Simulation summary

1. film of Fm-3m Au(111) on P4bm Ba2TiSi2O8(100): r2SCAN+rVV10 with HSE06 band edges (remark: this method failed a lab check: a barrier's change between two metals on one substrate) Ec − EF at the interface 2.02 eV, EF − Ev at the interface 3.84 eV
2. Tm on CdTe(001): r2SCAN with HSE06 band edges (remark: this method failed a lab check: a barrier's change between two contacts on one III–V crystal; this method failed a lab check: a barrier's change between two nitrides or other such compounds on Si or Ge; 4f levels left out) Ec − EF at the interface -0.0942 eV, EF − Ev at the interface 1.34 eV
3. film of P6/mmm LaGa2(10-11) on Pbam PbZrO3(100): r2SCAN+rVV10 with HSE06 band edges (remark: this method failed a lab check: a barrier's change between two metals on one substrate) Ec − EF at the interface 1.44 eV, EF − Ev at the interface 2.10 eV
4. P63/mmc V2AlC(0001) on P212121 ZnO2H2(001): r2SCAN+rVV10 with HSE06 band edges (remark: this method failed a lab check: a barrier's change between two metals on one substrate) Ec − EF at the interface 0.913 eV, EF − Ev at the interface 4.01 eV
5. In(101) on YF3(001): r2SCAN+rVV10 with HSE06 band edges Ec − EF at the interface 3.92 eV
6. NiSi2/AlAs(001) interface: r2SCAN with HSE06 band edges (remark: this method failed a lab check: a barrier's change between two contacts on one III–V crystal; this method failed a lab check: a barrier's change between two nitrides or other such compounds on Si or Ge) Ec − EF at the interface 1.02 eV, EF − Ev at the interface 0.972 eV
7. film of Fm-3m LaTe(100) on I-42m Cu2ZnGeSe4(001): r2SCAN+rVV10 with HSE06 band edges (remark: this method failed a lab check: a barrier's change between two metals on one substrate) Ec − EF at the interface 0.314 eV, EF − Ev at the interface 0.481 eV
8. film of Pnma NiSi(001) on Pnma SrIn2O4(001): r2SCAN+rVV10 with HSE06 band edges (remark: this method failed a lab check: a barrier's change between two metals on one substrate) Ec − EF at the interface 0.317 eV, EF − Ev at the interface 3.17 eV
9. film of Pnma HfSi(110) on F-43m ScNiBi(110): r2SCAN+rVV10 with HSE06 band edges (remark: this method failed a lab check: a barrier's change between two metals on one substrate) Ec − EF at the interface 0.258 eV, EF − Ev at the interface -0.0539 eV
10. P42/mnm MoO2(101) on Fm-3m SrCl2(111): r2SCAN+rVV10 with HSE06 band edges (remark: this method failed a lab check: a barrier's change between two metals on one substrate) Ec − EF at the interface 2.71 eV, EF − Ev at the interface 3.94 eV
11. 1L-α-In2Se3 (octahedral In down) contacted by Ti3C2Cl2: r2SCAN+rVV10 with HSE06 band edges (remark: this method failed a lab check: a barrier's change between two contacts, against spectra) Ec − EF at the interface -0.189 eV, EF − Ev at the interface 1.73 eV
12. Zr2Si/Si(100) interface: r2SCAN with HSE06 band edges Ec − EF at the interface 0.381 eV, EF − Ev at the interface 0.738 eV
13. Yb3Si5/CdSe(10-10) interface: r2SCAN with HSE06 band edges (remark: this method failed a lab check: a barrier's change between two contacts on one III–V crystal; this method failed a lab check: a barrier's change between two nitrides or other such compounds on Si or Ge) Ec − EF at the interface -0.672 eV, EF − Ev at the interface 2.09 eV
14. interface between Si0.9Zr0.1O2 and 4H-SiC: r2SCAN with hybrid band edges (remark: a learned potential made the glass; this method failed a lab check: barrier for electrons) electron injection barrier 2.70 eV
15. film of P63mc MoN(10-10) on P42/nmc ZrO2(001): r2SCAN+rVV10 with HSE06 band edges (remark: this method failed a lab check: a barrier's change between two metals on one substrate) Ec − EF at the interface 1.38 eV, EF − Ev at the interface 4.31 eV
16. Fm-3m Pd(111) on R-3m SrZrN2(10-14): r2SCAN+rVV10 with HSE06 band edges (remark: this method failed a lab check: a barrier's change between two metals on one substrate) Ec − EF at the interface 0.253 eV, EF − Ev at the interface 0.895 eV
17. Ag(111) on PbF2(110): r2SCAN+rVV10 with HSE06 band edges Ec − EF at the interface 2.50 eV
18. Sc/AlAs(001) interface: r2SCAN with HSE06 band edges (remark: this method failed a lab check: a barrier's change between two contacts on one III–V crystal; this method failed a lab check: a barrier's change between two nitrides or other such compounds on Si or Ge) Ec − EF at the interface 0.442 eV, EF − Ev at the interface 1.55 eV
19. film of P63/mmc Zr(0001) on Ibam SiS2(100): r2SCAN+rVV10 with HSE06 band edges (remark: this method failed a lab check: a barrier's change between two metals on one substrate) Ec − EF at the interface 2.21 eV, EF − Ev at the interface 1.67 eV
20. Fm-3m Cu(100) on Pnma Ca2Ge(001): r2SCAN+rVV10 with HSE06 band edges (remark: this method failed a lab check: a barrier's change between two metals on one substrate) Ec − EF at the interface 0.508 eV, EF − Ev at the interface 0.187 eV
21. interface between Si0.7Sn0.3O2 and 4H-SiC: r2SCAN with hybrid band edges (remark: a learned potential made the glass; this method failed a lab check: barrier for electrons) electron injection barrier 0.592 eV
22. film of Pm-3m CoGa(110) on P-4m2 CdZnTe2(100) [zincblende (110)]: r2SCAN+rVV10 with HSE06 band edges (remark: this method failed a lab check: a barrier's change between two metals on one substrate) Ec − EF at the interface 0.602 eV, EF − Ev at the interface 0.928 eV
23. Pt/Si(100) interface: r2SCAN with HSE06 band edges Ec − EF at the interface 0.658 eV, EF − Ev at the interface 0.461 eV; vs experiment: Pt on Si: Schottky barrier for electrons 0.9 eV (n-type), Schottky barrier for holes 0.25 eV (300 K, p-type)
24. Cmcm ZrSi2(001) on I41/amd HfSiO4(110): r2SCAN+rVV10 with HSE06 band edges (remark: this method failed a lab check: a barrier's change between two metals on one substrate) Ec − EF at the interface 1.93 eV, EF − Ev at the interface 5.36 eV